Calculated properties

crystal & space group & system & theory & remark & substitution energy E$_{sub}$ [eV] \\
\hline
SrMgZnGa$_2$ & I$\bar{4}$m2 & Ge dopant on a Ga site (GeGa), 1 in every 10 substituted & HSE06 hybrid DFT & - & -0.36 \\
SrIn$_6$Ga$_2$ & P4/mmm & Tl dopant on a Ga site (TlGa), 1 in every 8 substituted & r2SCAN+SOC & doubtful: it includes the strain energy of another functional's geometry & 0.34 \\
Al$_2$PAs & R3 & Zn dopant on an Al site (ZnAl) (site 3 of 4), 1 in every 16 substituted & MACE-MPA-0 (machine-learned potential) & - & 0.62 \\
B20 NiSi & P213 & Mg substituting for Si, 1 in 16 & PET-OMAD-S (machine-learned potential) & - & -0.54 \\
HgZn3Te4 & R3m & Bi substituting for Te (site 4 of 4), 1 in 16 & PET-OMat-S (machine-learned potential) & - & 1.63 \\
zinc-blende CdS & F-43m & Ir substituting for Cd, 1 in 16 & r2SCAN meta-GGA & - & 3.41 \\
La$_2$Cu$_3$GaGe$_4$ & P$\bar{4}$m2 & Pb dopant on a Ge site (PbGe) (site 1 of 3), 1 in every 16 substituted & DFT-LDA & doubtful: it includes the strain energy of another functional's geometry & 0.87 \\
AuAg3 & I4/mmm & Cu substituting for Au, 1 in 8 & r2SCAN meta-GGA & - & 0.65 \\
BaCaS2 & P63/mmc & Y substituting for Ca, 1 in 8 & HSE06 hybrid DFT & doubtful: it includes the strain energy of another functional's geometry & 0.28 \\
Pb$_7$SnS$_8$ & P4/mmm & As dopant on a S site (AsS) (site 3 of 4), 1 in every 16 substituted & AM05 & doubtful: it includes the strain energy of another functional's geometry & 1.47 \\
Sr5Sn3 & Fmmm & Sb substituting for Sn (8-fold site), 1 in 12 & PET-OMat-S+D3(BJ) (machine-learned potential) & - & -0.82 \\
Mg$_5$PdZn$_2$ & Fmmm & Ag dopant on a Pd site (AgPd), 1 in every 8 substituted & GGA-PBEsol & - & 0.81 \\
ZrPt3Se5Te3 & P3m1 & I substituting for Se (site 5 of 5), 1 in 15 & r2SCAN meta-GGA & doubtful: it includes the strain energy of another functional's geometry & 0.48 \\
anti-CdI2-type dititanium oxide & - & S dopant on an O site (SO), 1 in every 9 substituted & HSE06 hybrid DFT & - & 3.94 \\
Rh2Al5 & P63/mmc & Cd substituting for Al (next to 6 Al and 6 Rh), 1 in 20 & SCAN & doubtful: it includes the strain energy of another functional's geometry & 1.99 \\
Ba2IrAgN & P4/mmm & C substituting for N, 1 in 6 & r2SCAN meta-GGA & - & 1.35 \\
NaSe2 & I-42d & S substituting for Se (4-fold site), 1 in 32 & r2SCAN+D3(BJ) & - & -0.13 \\
In7As6Sb & P1 & Sn substituting for As (site 5 of 6), 1 in 12 & r2SCAN+D3(BJ)+SOC & doubtful: it includes the strain energy of another functional's geometry & 1.44 \\
pseudowollastonite-type strontium metasilicate & - & In dopant on a Sr site (InSr) (site 2 of 2), 1 in every 6 substituted & MACE-MPA-0+D3(BJ) (machine-learned potential) & - & 5.53 \\
La$_2$MoO$_6$ & I4$_1$/acd & Ru dopant on a Mo site (RuMo), 1 in every 4 substituted & GGA-PBEsol & - & 5.61 \\
HfPtSi & Pnma & Sb dopant on a Si site (SbSi), 1 in every 8 substituted & PET-OMat-S (machine-learned potential) & - & 1.79 \\
MoAl4 & Cm & Ge substituting for Al (site 1 of 7), 1 in 24 & GGA-PBEsol & - & 0.10 \\
La$_2$Ni$_2$Ga & P4/mbm & Co dopant on a Ni site (CoNi), 1 in every 12 substituted & r2SCAN meta-GGA & - & 0.84 \\
NaUO3 & Pnma & N substituting for O (4-fold site), 1 in 24 & GGA-PBEsol & - & 3.40 \\
Ga$_3$PAsSb & Pmn2$_1$ & Be dopant on a Ga site (BeGa) (next to 1 As, 2 P and 1 Sb), 1 in every 12 substituted & HSE06 hybrid DFT & doubtful: it includes the strain energy of another functional's geometry & 0.84 \\
FeB-type titanium monoboride & - & Se dopant on a B site (SeB), 1 in every 16 substituted & HSE06 hybrid DFT & - & 1.39 \\
Ba2AuO2Cl & R-3m & I substituting for Cl, 1 in 7 & GGA-PBEsol & - & 1.08 \\
1T-PtSe2 & P-3m1 & Bi substituting for Pt, 1 in 9 & r2SCAN meta-GGA & doubtful: it includes the strain energy of another functional's geometry & 1.28 \\
RbAlPH & P6$_3$mc & Sn dopant on a P site (SnP), 1 in every 18 substituted & BEEF-vdW & doubtful: it includes the strain energy of another functional's geometry & 2.59 \\
cupric oxide (CuO) & P4$_2$/mmc & W dopant on a Cu site (WCu), 1 in every 16 substituted & GGA-PBEsol & - & -0.53 \\
stannite copper zinc germanium sulfide & I$\bar{4}$2m & Ir dopant on a Cu site (IrCu), 1 in every 8 substituted & rMS-RPBEl & doubtful: it includes the strain energy of another functional's geometry & 2.95 \\
Nb$_2$V$_3$Fe & R$\bar{3}$m & Mo dopant on a Fe site (Mo$_{Fe}$), 1 in every 4 substituted & GGA-PBEsol & - & 0.32 \\